{"formula": "Ti2TaSn", "sg": "P4_2/mmc", "case": "titanium-site hafnium (Hf_Ti), 1 in 16", "xc": "PET-OMat-S (machine-learned potential)", "substitution energy [eV]": 0.18}
{"formula": "Ag3SiF7", "sg": "Cm", "case": "silver-site lead (Pb_Ag) (3-fold site), 1 in 9", "xc": "DFT (LDA)", "remark": "doubtful: it includes the strain energy of another functional's geometry", "substitution energy [eV]": -1.80}
{"formula": "NbW3S7Se", "sg": "Cm", "case": "sulfur-site antimony (Sb_S) (site 4 of 7), 1 in 14", "xc": "MACE-MPA-0 (machine-learned potential)", "remark": "doubtful: it includes the strain energy of another functional's geometry", "substitution energy [eV]": 1.95}
{"formula": "KNaTl2O2", "sg": "Cm", "case": "thallium-site lead (Pb_Tl) (site 1 of 2), 1 in 12", "xc": "SCAN+rVV10", "remark": "doubtful: it includes the strain energy of another functional's geometry", "substitution energy [eV]": 0.45}
{"formula": "RuSeTe", "sg": "P2_1/c", "case": "tellurium-site bismuth (Bi_Te), 1 in 8", "xc": "BEEF-vdW", "remark": "doubtful: it includes the strain energy of another functional's geometry", "substitution energy [eV]": 0.91}
{"formula": "In4TeS3", "sg": "Pm", "case": "tellurium-site selenium (Se_Te), 1 in 4", "xc": "DFT (r2SCAN)", "substitution energy [eV]": -0.65}
{"formula": "Hf4NiSi", "sg": "P4/mcc", "case": "nickel-site copper (Cu_Ni), 1 in 4", "xc": "DFT (r2SCAN)", "substitution energy [eV]": 0.71}
{"formula": "Li2H4O2BrI", "sg": "Pmm2", "case": "S substituting for O (site 1 of 2), 1 in 8", "xc": "DFT-PBEsol", "substitution energy [eV]": 3.27}
{"formula": "HgZn4Te5", "sg": "I-4m2", "case": "tellurium-site bismuth (Bi_Te) (site 1 of 3), 1 in 25", "xc": "hybrid DFT (HSE06)", "remark": "doubtful", "substitution energy [eV]": 2.38}
{"formula": "Hf2MoZn2", "sg": "Cmmm", "case": "molybdenum-site tungsten (W_Mo), 1 in 7", "xc": "hybrid DFT (HSE06)", "substitution energy [eV]": 0.41}
{"formula": "Ru4Ir", "sg": "R-3m", "case": "iridium-site platinum (Pt_Ir), 1 in 7", "xc": "hybrid DFT (HSE06)", "remark": "doubtful: it includes the strain energy of another functional's geometry", "substitution energy [eV]": 0.14}
{"formula": "MgCdS2", "sg": "P-4m2", "case": "magnesium-site copper (Cu_Mg), 1 in 8", "xc": "DFT-PBEsol", "substitution energy [eV]": 3.21}
{"formula": "niobium(II) sulfide (NbS)", "sg": "P3m1", "case": "niobium-site gadolinium (Gd_Nb), 1 in 18", "xc": "MACE-MPA-0 (machine-learned potential)", "substitution energy [eV]": -0.93}
{"formula": "SnGe4Si7", "sg": "Cm", "case": "germanium-site indium (In_Ge) (site 3 of 4), 1 in 12", "xc": "rev-vdW-DF2", "remark": "doubtful: it includes the strain energy of another functional's geometry", "substitution energy [eV]": 0.95}
{"formula": "MgTa3B8", "sg": "P6/mmm", "case": "Ag substituting for Mg, 1 in 4", "xc": "optB88-vdW", "remark": "doubtful: it includes the strain energy of another functional's geometry", "substitution energy [eV]": 2.33}
{"formula": "Sn7Ge2Si5", "sg": "Imm2", "case": "Ga substituting for Sn (site 6 of 7), 1 in 14", "xc": "DFT (r2SCAN)", "substitution energy [eV]": -0.29}